First-principles data

- Sc-Fe-Co-Ga compound ScFe₃Co₈Ga₄ (R3̄m): r2SCAN worst-axis ρ_0λ 18.7 ×10⁻¹⁶ Ω m², transport spin polarization P_t 85 %
- Ba₄Ce₃O₁₀ (barium cerium oxide) (I4/mmm): r2SCAN volume per atom 18 Å³/atom
- Ba2AgAl2 (C2/c): r2SCAN reflectance at 450 nm 48 %, reflectance at 550 nm 52 %, reflectance at 633 nm 51 %, reflectance at 650 nm 52 %
- C₁₁H₄O₃S₂ (P2₁): HSE06 calculated smallest direct gap 1.78 eV, calculated band gap in the presence of spin-orbit coupling 1.78 eV
- SrZnF₄ (strontium zinc fluoride) (I4/mcm): r²SCAN shifted to the HSE06 gap n_∞ 1.47, high-frequency relative permittivity 2.17, n(589 nm) 1.48, long-wavelength Δn 0.006, refractive-index anisotropy at 589 nm 0.006, V-number 94; vs experiment: SrZnF4 (I41/a): refractive index 1.455 (at 589 nm, mean index of uniaxial crystal)
- C₂₀H₂₀AsF₆O₄S₁₂ (P1̄): r²SCAN+rVV10 ratio of absorption cross-section to particle volume for a small sphere suspended in water at wavelengths of 400 to 700 nm 3.1 μm²/μm³, ratio of absorption cross-section to particle volume for a small sphere suspended in water at wavelengths of 700 to 1350 nm 1.0 μm²/μm³
- Sr3PbS4 (Pmmm): r²SCAN shifted to the HSE06 gap + SOC refractive index along the a axis at 589 nm 2.58, b-axis refractive index at 589 nm 3.26, refractive index n in the crystallographic c direction at λ = 589 nm 2.56
- WMo₂Te₂S₄ (P3m1): r²SCAN+rVV10 E_F-referenced center of mass of the occupied Te 5p partial DOS -3.64 eV, occupation n_3p per S atom 4.3, E_F-referenced center of mass of the occupied S 3p partial DOS -4.70 eV
- Sr-Mg-Rh-Zn compound SrMg₂RhZn (P4/mmm): r2SCAN D(E_F) 0.46 per eV per atom
- Ca(N₂H₄)₂(BH₄)₂ (C2/m): r²SCAN+rVV10 magnitude of the B quadrupole coupling constant 0.290 MHz, highest nuclear quadrupole resonance frequency of boron 0.165 MHz, EFG tensor eigenvalue V_zz for N -10.3 ×10²¹ V/m², nitrogen electric field gradient (EFG) asymmetry parameter 0.81, magnitude of the N quadrupole coupling constant 5.08 MHz, highest nuclear quadrupole resonance frequency of nitrogen 4.83 MHz
- KCdPu₂Br₈ (potassium cadmium plutonium bromide) (P2/m): r²SCAN+rVV10 volume per atom 34 Å³/atom
- Sr-Cu-Ga-Al compound SrCuGaAl (R3m): r2SCAN (remark: metallic, and in good metals electrons carry most of the heat) B/G ratio 1.62, longitudinal acoustic velocity 4.72 km/s, sound velocity v_T (shear mode) 2.74 km/s, mean acoustic wave velocity 3.04 km/s, T_D 322 K, minimum phonon thermal conductivity 0.72 W m⁻¹ K⁻¹
- Ir-Zn-Ga compound Ir₂Zn₅Ga (Immm): r2SCAN formation energy -0.2 eV/atom
- AgGeS₂ (Pmn2₁): r2SCAN EFG tensor eigenvalue V_zz for Ag -6.23 ×10²¹ V/m², silver electric field gradient (EFG) asymmetry parameter 0.58, EFG tensor eigenvalue V_zz for Ge -12.3 ×10²¹ V/m², germanium electric field gradient (EFG) asymmetry parameter 0.20, magnitude of the Ge quadrupole coupling constant 58.3 MHz, highest nuclear quadrupole resonance frequency of germanium 9.69 MHz
- Sc-Cu-In compound ScCuIn₂ (Cmcm): r2SCAN ε_2^inter(0.5 eV) 34, ε_2^inter(0.75 eV) 35, ε_2^inter(1 eV) 34, ε_2^inter(1.25 eV) 28, ε_2^inter(1.5 eV) 30, ε_2^inter(2 eV) 19
- PdSe6Cl2 (P21/c): r²SCAN+rVV10 shear elastic modulus 8.2 GPa, modulus of elasticity 21.8 GPa, Poisson's coefficient ν 0.33, density 4.64 g/cm3, bulk modulus (K) 18.5 GPa, A_U 10
- LaIr2Al9 (I41/amd): r2SCAN colour parameter L* 80, CIELAB red-green coordinate a* 1, CIELAB yellow-blue coordinate b* 1, chroma in the CIE L*a*b* colour space 1
- La-Cu-Zn-Al compound La₂Cu₄ZnAl₃ (P4̄m2): r2SCAN occupation n_3d per Zn atom 10, E_F-referenced center of mass of the occupied Zn 3d partial DOS -7.32 eV, occupation n_3p per Al atom 2.6, E_F-referenced center of mass of the occupied Al 3p partial DOS -2.34 eV
- KTlHfCl₆ (potassium thallium hafnium chloride) (P3̄1c): r²SCAN+rVV10 EFG tensor eigenvalue V_zz for K 1.06 ×10²¹ V/m², potassium electric field gradient (EFG) asymmetry parameter 0.00, magnitude of the K quadrupole coupling constant 1.54 MHz, highest nuclear quadrupole resonance frequency of potassium 0.772 MHz, EFG tensor eigenvalue V_zz for Tl 4.98 ×10²¹ V/m², thallium electric field gradient (EFG) asymmetry parameter 0.00
- Na₄Ca₂SnP₄ (sodium calcium tin phosphide) (Cc): r²SCAN+rVV10 EFG tensor eigenvalue V_zz for Sn -4.23 ×10²¹ V/m², tin electric field gradient (EFG) asymmetry parameter 0.90
- V₃PdN (vanadium palladium nitride) (Cmcm): r2SCAN D(E_F) 0.65 per eV per atom
- PrOI (P4/nmm): r²SCAN+rVV10 mean atoms-in-molecules (AIM) charge on Pr 2.12 e, mean atoms-in-molecules (AIM) charge on O -1.40 e, mean atoms-in-molecules (AIM) charge on I -0.72 e
- Ca-Mg-Pt compound CaMg₅Pt₂ (Immm): r2SCAN DOS at E_F with SOC 0.47 per eV per atom, E_coh (SOC) 3.20 eV/atom
- AgBi2ScS5 (Cmc21): HSE06 calculated energy band gap 1.6 eV